Crystal; Symmetry; System; Method; Remark; Result
indium-doped zinc blende Al0.67Sc0.33N, 4.17 at.% on the cation sublattice; -; zero external stress, random alloy modelled by one Al30Sc16In2N48 SQS; PBEsol; not checked against measurements; ΔE relative to wurtzite 94.7 meV per formula unit
surface reaction MoO2I2_ads → MoOI2_ads + O_ads on Mo(110) with 23.2 × 10¹⁴ cm⁻² of preadsorbed B; -; simulation cell of 1.12 nm² in the surface plane; harmonic transition-state theory on r2SCAN+rVV10//rev-vdW-DF2; "the same calculation in rev-vdW-DF2 missed its lab check on clean surfaces' barriers; the path may rise further; only an estimate, as no saddle converged; may be too fast, as any rise to the separated fragments isn't counted"; "log10 of the rate constant of the forward reaction in s⁻¹ at 200 °C 9.7; log10 of the rate constant of the forward reaction in s⁻¹ at 300 °C 10.1; log10 of the rate constant of the forward reaction in s⁻¹ at 400 °C 10.4; common logarithm of the reaction probability per molecule striking the surface from the gas at 300 °C 0.0"
amorphous InGaZnO4 of low density (5.53 g/cm³); -; "O atom (neighbours Ga at 1.88 Å (which has 4 O), Zn at 2.00 Å (4 O), Zn at 2.13 Å (4 O), In at 2.26 Å (4 O); 3.31 Å from the defect) at an O vacancy (charge +1; the missing O was bonded to 2 In and 1 Ga; nearest metals In at 1.9 Å, In at 2.2 Å, Ga at 2.9 Å, Ga at 3.2 Å and Zn at 3.2 Å)"; LAK on r2SCAN geometries; "not checked against measurements; a learned potential made the glass; this form is never the stable one in HSE06"; "contact hyperfine parameter for O-17 -49.8 MHz; ¹⁷O hyperfine tensor eigenvalue closest to zero -38.4 MHz; ¹⁷O hyperfine principal value (intermediate in magnitude) -38.6 MHz; largest-magnitude ¹⁷O A-tensor principal component -72.3 MHz"
Cl/Si(100)-(2×1) (1 ML, one Cl per dimer atom); -; "N atom (in C2H6N; bonded to 2 C, and to Si of the surface; N-C 1.48 to 1.49 Å, N-surface Si 1.82 Å) of reacted Sn(NMe2)4 (split into C4H12Cl2N2Sn (with Cl2 from the slab, with no bond to the surface) and 2 × C2H6N (on Si)), adsorption density 0.85 nm⁻²"; PBEsol ΔSCF on r2SCAN+rVV10 geometries; "not checked against measurements; other products may be lower"; shift in N 1s binding energy from that of N bonded to 2 C and Sn in tetrakis(dimethylamido)tin(IV) vapour 0.61 eV
amorphous HfO2 with 6.7 OH/nm²; -; "reaction O-H* + Hf(OtBu)4 → O-Hf(OtBu)3* + tBuOH (Hf(OtBu)4 = tetrakis(tert-butoxo)hafnium) at a full inhibitor layer of butanethiol (bound by BuSH + OH* → C4H9S* + H2O; 3.3 per nm²), at a gas pressure of 10 Pa, in a 1.19 nm² simulation cell"; transition-state theory on HSE06-D3(BJ)//r2SCAN+rVV10; "not checked against measurements; a surface atom is drawn up, over an unknown barrier; an unconfirmed saddle; crowded by its periodic images; one patch of a glass that a learned potential made; with estimated vibrations"; "log10(net TOF / s⁻¹) at 150 °C, without competing reactions -13.7; log10(net TOF / s⁻¹) at 250 °C, without competing reactions -12.5; log10(net TOF / s⁻¹) at 350 °C, without competing reactions -11.7"
amorphous Al2O3 with 7.2 OH/nm²; -; "reaction Mo(cht)(CO)3 → Mo(cht)(CO)2* + CO (Mo(cht)(CO)3 = tricarbonyl(cycloheptatriene)molybdenum) at a full inhibitor layer of (dimethylamino)trimethylsilane (bound by SiMe3(NMe2) + H* → SiC3H9* + C2H7N; 2.7 per nm²), lateral cell area: 1.11 nm²"; r2SCAN+rVV10; "a spectator ligand has slipped on or left its metal; one patch of a glass that a learned potential made; the slab has a lower form"; "reacting Mo–O bond distance at the saddle point 2.55 Å; reacting Mo–C bond distance at the saddle point 3.02 Å"
P substituting for Sc at the coincidence interface of Al3Sc(111) with Ti-terminated TiN(111); -; one solute atom per 0.87 nm², matched at 1:4 surface cells, rotated by 0°, TiN strained by -3.4% and -3.4%; PBEsol; "the same calculation in r2SCAN missed its lab check; an idealized interface, with no sites tried inside the TiN; the conductor would break within itself first"; change in ideal work of separation per segregant atom, Rice-Wang thermodynamic model, segregant on the Al3Sc fracture surface (negative if embrittling) 1.02 eV
the gas-phase reaction SiF3(NHMe) → SiHF3 + HN=CH2; -; -; transition-state theory on PBE0-D3(BJ); not checked against measurements; "lg(k∞/s⁻¹) at T = 200 °C -24.7; lg(k∞/s⁻¹) at T = 300 °C -18.1; lg(k∞/s⁻¹) at T = 400 °C -13.5"
amorphous Ta2O5 with 4.7 OH/nm²; -; "reaction C5H13O2Si* + H2O → C5H14O3Si + H* at a full inhibitor layer of trimethoxy(propyl)silane (bound by Si(nPr)(OMe)3 + H* → SiC5H13O2* + CH4O; 1.6 per nm²), at a gas pressure of 10 Pa, in a 1.27 nm² simulation cell"; transition-state theory on ωB97M-V//r2SCAN+rVV10; "r2SCAN+rVV10 missed its lab check on layers' densities and losses; one patch of a glass that a learned potential made; other bonds change too; the loss may only thin the layer; the slab has a lower form; with estimated vibrations"; "log10(net TOF / s⁻¹) at 150 °C, without competing reactions -23.0; log10(net TOF / s⁻¹) at 250 °C, without competing reactions -18.5; log10(net TOF / s⁻¹) at 350 °C, without competing reactions -15.4; log10(net TOF / s⁻¹) at 450 °C, without competing reactions -13.1"
an N dangling bond (backed by two Si) with added H near the interface of Si4O5N2 on Si(001); -; 4.5 Å into the amorphous Si4O5N2 from interface 2; r2SCAN; "one site in one model; shallow levels aren't counted; a lower structure may be missing"; equilibrium charge state for any Fermi level position in the Si gap 0.00 e
gas-phase dissociative electron attachment e⁻ + AlMe2(iBu) → AlMe2⁻ + iBu; -; -; B2GP-PLYP-D3(BJ)//ωB97X-D3(BJ); not checked against measurements; thermochemical reaction threshold ΔE(0 K) 2.50 eV
neutral Ar atom interacting with a neutral Ag atom in vacuum; -; pair energy minus the sum of the isolated-atom energies, lowest state found; scalar-relativistic PBE0; not checked against measurements; "interaction energy at a separation of 2 Å 2.292 eV; interaction energy at a separation of 2.2 Å 1.129 eV; interaction energy at a separation of 2.4 Å 0.583 eV; interaction energy at a separation of 2.6 Å 0.311 eV; interaction energy at a separation of 2.8 Å 0.169 eV; interaction energy at a separation of 3 Å 0.092 eV"
formation of [Cr(C2H8N2)(H2O)4]³⁺ from [Cr(H2O)6]³⁺ and C2H8N2 in aqueous solution with release of 2 H2O; -; ligand, in any protonation state: ethylenediamine; ωB97M-V/C-PCM//B3LYP-D4 with no outer waters; the same calculation in ωB97M-V/SMD missed its lab check; base-10 logarithm of the binding constant K at 25 °C 22.4
clean W(110) surface; -; "tricarbonyl(trimethylenemethane)ruthenium adsorbed on a full inhibitor layer of (dimethylamino)trimethylsilane (bound by SiMe3(NMe2) → SiC5H14N* + ½ H2; 2.0 per nm²), lateral cell area: 1.48 nm²"; r2SCAN+rVV10; "not checked against measurements; it binds more strongly between the inhibitors"; non-dissociative adsorption energy (negative if bound) -0.39 eV
an O vacancy near the interface of amorphous HfO2 on amorphous In3GaZn2O8; -; 0.5 Å into the amorphous In3GaZn2O8 from interface 1, total charge +1, reaction: H in the O vacancy → the vacancy + H on a nearby anion; HISS + transition-state theory with a kT/h prefactor; "one path at one site in one model; not checked against measurements"; "decadic logarithm of the forward rate constant in 1/s, corrected for zero-point energy, at 125 °C -6.0; decadic logarithm of the forward rate constant in 1/s, corrected for zero-point energy, at 400 °C 2.0"
the reaction NH2* → NH* + H* on Ru(0001) precovered with 9.8 NH per nm²; -; 1.02 nm² cell; optB88-vdW//rev-vdW-DF2; "the same calculation in rev-vdW-DF2 missed its lab check on clean surfaces' barriers; the barrier may be too high, as the path starts above the reactants' lowest state"; "reverse barrier referenced to the products adsorbed separately 1.07 eV; E_TS(covered) − E_TS(clean), both relative to the gas phase 1.27 eV"
the second transition state in the aqueous cleavage of the Si-O bond of Si(OH)3-OSiH3 (a cluster model of SiO2) by water; -; "6 further explicit waters, in pure water, associative path; at this point: H transfer"; B3LYP-D4/C-PCM; -; "Si–O distance to the leaving group 1.882 Å; magnitude of the unstable-mode frequency 552 cm-1"
gas-phase reaction Al(N(CH3)2)2Br → Al(N(CH3)2)(CH3N)Br + CH3; -; -; ωB97M(2)//PBE0-D3(BJ); not checked against measurements; heat of reaction, ΔH, at 298 K 371.5 kJ mol⁻¹
gaseous GeCl3⁺; -; singlet, cation of: trichlorogermyl radical; ωB97X-D3(BJ); -; "Hirshfeld charge of the germanium atom 0.68 e; Hirshfeld charge q(Cl) per atom 0.10 e"
Si0.5Ge0.5(100)-(2×1):F (one F per dimer atom); -; "etch step (*Si)2SiF2 + HF(g) → (*Si)SiF3 + *SiH (HF breaking the Si-Si back bond; once the site has reacted with 1 F2), attack on the 2.34 Å bond of Si, initial distances to F, F, Si and Si of 1.59, 1.59, 2.33 and 2.34 Å respectively, 1.22 nm² slab cell"; r2SCAN+rVV10; one random arrangement of the alloy; "Δμ_⊥ per cell (initial surface → TS, outward positive) 0.04 e Å; TS Hirshfeld charge (reacting F atom) -0.04 e; TS Hirshfeld charge (reacting H atom) 0.08 e; out-of-plane dipole change per cell with the reaction products still adsorbed (relative to the surface before reaction, positive outwards) 0.00 e Å"
amorphous In-Ga-Zn oxide (In:Ga:Zn = 1:2:1); -; "In atom (with a share of the trapped electrons; neighbours O at 2.12, 2.17, 2.26 and 2.28 Å; nearest metal Ga at 2.64 Å; 1.74 Å from the defect) at an O vacancy (charge 0; the missing O was bonded to 1 In and 2 Ga; nearest metals Ga at 1.4 Å, In at 1.7 Å, Ga at 2.9 Å, Zn at 3.3 Å and Ga at 3.4 Å)"; HSE06 ΔSCF on r2SCAN geometries; "not checked against measurements; a learned potential made the glass"; core-electron binding energy shift ΔCEBE of In 3d from the In mean in the defect-free film -0.62 eV
decomposition of surface-bound CH3NCH2 to surface-bound CH2NCH2 and hydrogen adatom on Ir(111); -; -; r2SCAN+rVV10//rev-vdW-DF2; the same calculation in rev-vdW-DF2 missed its lab check; "E_TS − E_IS, with the adsorbed reactant as initial state 0.88 eV; E_TS − E(gas-phase reactant) -1.39 eV"
Al8Mo3; C2/m, no. 12; aluminum vacancy, beta = 101°; PBEsol; the same calculation in r2SCAN missed its lab check on diffusion in compounds; "E_m (∥ a) 1.03 eV; activation energy for diffusion along a (formation + migration), stoichiometric crystal at 300 °C 3.14 eV; E_m along b 0.64 eV; E_f + E_m for diffusion along [010], stoichiometric crystal at 300 °C 2.75 eV; migration energy along b, referenced to the lowest-energy metastable state on the migration path 0.55 eV"
diffusion of the Al self-interstitial along the Σ9 (221)[1-10] symmetric tilt grain boundary in CsCl-type RuAl; -; -; RPBE; "not checked against measurements; a path might leave an antisite behind; may depend on the cell's width"; migration energy barrier in the [1-10] direction 2.44 eV